Calculated properties

HgGa4P4Se (space group Cm); HSE06; enthalpy of formation -0.46 eV per atom
intermetallic Nd₂CoOs₃ (space group #166); r2SCAN; enthalpy of formation -0.11 eV per atom
Sc6BeTe2 (space group P-62m); r²SCAN+rVV10; enthalpy of formation -0.66 eV per atom
alpha-trizinc divanadate; r²SCAN+rVV10; enthalpy of formation -2.19 eV per atom
stannite-type CZSiS; r2SCAN; enthalpy of formation -0.68 eV per atom
manganese platinum selenide (MnPt₂Se₆) (space group #162); r2SCAN; enthalpy of formation -0.51 eV per atom
strontium magnesium hydride (Sr₂Mg₃H₁₀) (space group #12); r2SCAN; enthalpy of formation -0.44 eV per atom
LiNiVO4 (space group P4122); r²SCAN+U; enthalpy of formation -2.13 eV per atom
potassium ruthenium arsenide (KRuAs) (space group #129); rev-vdW-DF2; enthalpy of formation -0.35 eV per atom
Ba₂ErNbO₆ (barium erbium niobate) (space group #225); r²SCAN0; enthalpy of formation -3.47 eV per atom
intermetallic Lu₅In₃ (space group #193); r2SCAN; enthalpy of formation -0.45 eV per atom
Y₂TeSe₂ (space group #71); r2SCAN; enthalpy of formation -2.02 eV per atom
corundum-type lutetium sesquisulfide; r2SCAN; enthalpy of formation -2.31 eV per atom
intermetallic In₂Ga (space group #12); r²SCAN+rVV10; enthalpy of formation 0.07 eV per atom
iridium boride (Ir₂B) (space group #194); rev-vdW-DF2; enthalpy of formation -0.13 eV per atom
sodalite-type C4A3; r2SCAN; enthalpy of formation -3.28 eV per atom